SiH4 adsorbed on Ni/Si-terminated NiSi(111) precovered with 0.6 iPr-dad per nm² (1.54 nm² cell, iPr-dad: 1,4-diisopropyl-1,4-diazabutadiene) was studied in rev-vdW-DF2 (remark: this method missed its lab check on clean surfaces), where its adsorption energy (negative if bound) equals -0.29 eV.

The reaction SiCl2(g) → SiCl2* (addition to dangling bonds; the Si atom bridges the two sites) at the two atoms of one dimer (bare Si and bare Si) on otherwise Cl-covered Si(001)-2×1 (2.36 nm² cell) was studied in r2SCAN+rVV10, where its zero-point correction to the reaction energy (from the separated reactants to the product) equals 0.07 eV.

tetragonal LaIr2Ge2 [P4/nmm, no. 129] (structure optimized with r2SCAN) was studied in LAK, where its mean Fermi velocity equals 4.93 ×10⁵ m/s.

P42/nmc tetragonal ZrO2, Al on 12.5% of cation sites, compensating O vacancies on 3.12% of O sites (unstressed, disorder represented by a single Zr28Al4O62 quasirandom cell) was studied in r2SCAN+rVV10 (remark: the tetragonal cell is distorted, and is tetragonal only on average), where its mean Bader charge of Al equals 2.58 e, its mean Bader charge of Zr equals 2.69 e and its mean Bader charge of O equals -1.38 e.

W at the coincidence interface of Ru(0001) with Ti(0001) (one solute atom per 1.01 nm², matched at 16:13 surface cells, rotated by 13.9°, Ti strained by 2.2% and 2.2%) was studied in RPBE (remark: not checked against measurements; an idealized interface, with no sites tried inside the Ti), where its segregation energy from a substitutional site in bulk Ru (negative if bound) (most stable site) equals -0.11 eV.

A substitutional vanadium impurity at the silicon site in 4H-SiC (at the k site of Si, total magnetic moment 1 μ_B for q = 0 and 2 μ_B for q = -1) was studied in HISS + one-dimensional multiphonon theory with HSE06 coupling (remark: other routes probably dominate; such values missed their lab check badly, and real capture can be far faster), where its direct multiphonon capture cross-section at 300 K (electron capture at charge 0) equals 3.9e-22 cm² and its direct multiphonon capture cross-section at 300 K (hole capture at charge -1) equals 5.3e-22 cm².

Within HSE06 band edges on the r2SCAN+rVV10 line-up, a shorted capacitor of wurtzite Al0.67Sc0.33N (0001) between Rh-ended RhAl(001) electrodes (8 cation planes thick, ordered alloy with zigzag chains of the rarer cation, CsCl-type RhAl strained to fit the film, abrupt single-domain model) (remark: this method missed its lab check; the electrode is strained by up to 5.3%) is found to have an electron barrier (interface that the polarization points away from) of 2.20 eV, an electron barrier (interface that the polarization points toward) of 1.26 eV, a hole barrier (interface that the polarization points away from) of 1.77 eV and a hole barrier (interface that the polarization points toward) of 2.70 eV.

Within PBE0-D3(BJ)//ωB97X-D3(BJ), the addition channel of the gas-phase MoOCl4 + BCl3 reaction leading to Mo(BCl2O)Cl5 (remark: not checked against measurements) is found to have a reaction enthalpy at 298 K of 21.8 kJ/mol.

Within scalar-relativistic MP2, a neutral B atom interacting with a neutral Ba atom in vacuum (most stable electronic state found, E = 0 for the dissociated atoms) (remark: not checked against measurements) is found to have an interaction energy (0.15 Å apart) of 9154.8 eV, an interaction energy (0.2 Å apart) of 5310.3 eV, an interaction energy (0.25 Å apart) of 3295.9 eV, an interaction energy (0.3 Å apart) of 2173.6 eV, an interaction energy (0.35 Å apart) of 1515.8 eV and an interaction energy (0.4 Å apart) of 1102.3 eV.

Within PBEsol + Landauer transport, Σ3 (111)[1-10] symmetric tilt grain boundary of CsCl-structured NiAl with substitutional Al on Ni sites (solute coverage 3.52 atoms/nm²) (remark: the same calculation in r2SCAN missed its lab check on pure metals' clean boundaries; may not be converged) is found to have a specific resistance added to the clean boundary's of 0.217 fΩ m², a specific resistance of 0.896 fΩ m², a mean electron reflection probability of 49.3 % and a Landauer conductance per area of 0.5504 ×10¹⁵ S/m².

Within RPBE//rev-vdW-DF2, CH2CH(CH2)OH* → CH2C(CH2)OH* + H* on Ir(111) (remark: not checked against measurements) is found to have a reaction energy (each species adsorbed separately) of -0.24 eV.

A substitutional lithium impurity at the germanium site (LiGe) in orthorhombic GeSe (each chemical potential set to the energy per atom of the pure element) was studied in r2SCAN+rVV10 with HSE06 band edges (remark: not checked against measurements), where its formation energy with Fermi level in mid gap equals -1.76 eV and its most stable charge with Fermi level in mid gap equals -1 e.